Compound	Case	Theory	Remark	Thermodynamic transition level ε(+6/+5) relative to the valence band maximum of amorphous In3GaZn2O8 [eV]	Thermodynamic transition level ε(+3/+2) relative to the valence band maximum of amorphous In3GaZn2O8 [eV]
O-site N with added H close to the a-HfO2/a-In3GaZn2O8 interface	6.4 Å into the a-In3GaZn2O8 from interface 1	r2SCAN	one site in one model; a metastable level in HSE06; the glass itself may hold the carrier; the passivant doesn't stay bonded at the defect; includes a wider rearrangement of the stack; its depth differs with its charge; the same calculation in HSE06 missed its lab check	0.21	1.11